Simulation summary

Within r2SCAN on HSE06 geometries, a vacancy–B defect pair (V_{Ga}–B_{Ga}) in hexagonal gallium nitride (charge -1, spin 1, about C1 symmetry, nucleus: Ga with 4 N at 1.93 to 1.99 Å, 1.99 Å from the atom with the most spin) (remark: the isotropic part lacks core polarization; in a test radical the isotropic part was over 25% off the all-electron value) is found to have a Fermi contact term for ⁶⁹Ga of -49.9 MHz and an anisotropic part (A∥ − a_iso)/2 of the ⁶⁹Ga hyperfine interaction of -1.06 MHz. A Ga-on-As antisite in zinc-blende gallium arsenide (charge -1, spin 1/2, about C3v symmetry, nucleus: Ga with 4 As at 2.46 Å, 6.23 Å from the atom with the most spin, mean of 3 alike) was studied in r2SCAN on HSE06 geometries (remark: the isotropic part lacks core polarization; in a test radical the isotropic part was over 25% off the all-electron value), where its Fermi contact term for ⁶⁹Ga equals 37.4 MHz and its anisotropic part (A∥ − a_iso)/2 of the ⁶⁹Ga hyperfine interaction equals 6.12 MHz. Within PBEsol on HSE06 geometries, a H–vacancy defect pair (H_{i}–V_{Ga}) in monoclinic gallium oxide (charge -1, spin 1/2, on the Ga site with 4 O at a mean 1.84 Å, about Cs symmetry, nucleus: Ga with 4 O at 1.83 to 1.87 Å, 3.24 Å from the atom with the most spin, mean of 2 alike) (remark: the isotropic part lacks core polarization) is found to have a Fermi contact term for ⁶⁹Ga of -4.49 MHz and an anisotropic part (A∥ − a_iso)/2 of the ⁶⁹Ga hyperfine interaction of 0.39 MHz. Within PBEsol on HSE06 geometries, a vacancy–Ga defect pair (V_{In}–Ga_{Zn}) in InGaZnO4 (IGZO) [#10] (Ga and Zn ordered in rows, charge -1, spin 1/2, on the In site with 6 O at a mean 2.19 Å, about Cs symmetry, nucleus: Ga with 4 O at 1.81 to 1.90 Å, part of the defect, 5.72 Å from the atom with the most spin) (remark: the isotropic part lacks core polarization) is found to have a Fermi contact term for ⁶⁹Ga of -0.81 MHz and an anisotropic part (A∥ − a_iso)/2 of the ⁶⁹Ga hyperfine interaction of 0.07 MHz. Within PBEsol on HSE06 geometries, the Ga vacancy in cubic gallium phosphide (charge 0, spin 3/2, about Td symmetry, nucleus: Ga with 4 P at 2.36 Å, 5.95 Å from the atom with the most spin, mean of 12 alike) (remark: the isotropic part lacks core polarization) is found to have a Fermi contact term for ⁶⁹Ga of -0.54 MHz and an anisotropic part (A∥ − a_iso)/2 of the ⁶⁹Ga hyperfine interaction of 0.15 MHz.